{"formula": "Zr3N (11-23)", "sg": "R-3c, #167", "xc": "DFT (r2SCAN)", "remark": "on (11−23), with the saddle 1.00 eV below the gas", "activation barrier E_a for dissociative adsorption of H2O(g) calculated with the r2SCAN functional [eV]": 0.00}
{"formula": "Sc3Co2Ga9 (001)", "sg": "Immm, #71", "xc": "DFT (r2SCAN)", "remark": "on (001), with the saddle 0.42 eV below the gas", "activation barrier E_a for dissociative adsorption of H2O(g) calculated with the r2SCAN functional [eV]": 0.00}
{"formula": "ZrMnGe (101)", "sg": "Pnma, #62", "xc": "DFT (r2SCAN)", "remark": "on (101), with the saddle 0.67 eV below the gas", "activation barrier E_a for dissociative adsorption of H2O(g) calculated with the r2SCAN functional [eV]": 0.00}
{"formula": "La4Co2Sn5", "sg": "Amm2", "case": "(001) surface", "xc": "DFT (r2SCAN)", "remark": "on the La side of (001), with the saddle 0.20 eV below the gas", "activation barrier E_a for dissociative adsorption of H2O(g) calculated with the r2SCAN functional [eV]": 0.00}
{"formula": "C11b HfPd2 (110)", "xc": "DFT (r2SCAN)", "remark": "on (110), with the saddle 0.78 eV below the gas", "activation barrier E_a for dissociative adsorption of H2O(g) calculated with the r2SCAN functional [eV]": 0.00}
{"formula": "V4W3Al (0001)", "sg": "R3m, #160", "xc": "DFT (r2SCAN)", "remark": "on the V side of (0001), with the saddle 0.52 eV below the gas", "activation barrier E_a for dissociative adsorption of H2O(g) calculated with the r2SCAN functional [eV]": 0.00}
{"formula": "UZrC2 (10-14)", "sg": "R-3m, #166", "xc": "the study of a molecule's splitting in DFT (r2SCAN, on a path from the gas that only a learned potential relaxed)", "remark": "on (10−14)", "activation barrier E_a for dissociative adsorption of H2O(g) calculated with the r2SCAN functional [eV]": 0.00}
{"formula": "FeCoSi2 (100)", "sg": "P2_1, #4", "xc": "DFT (r2SCAN)", "remark": "on (100), O next to Si, H to Fe", "activation barrier E_a for dissociative adsorption of H2O(g) calculated with the r2SCAN functional [eV]": 0.19, "kinetic barrier to dissociation of surface-bound H2O with the r2SCAN meta-GGA [eV]": 0.84, "r²SCAN transition state energy for dissociative chemisorption of H2O [eV]": 0.19}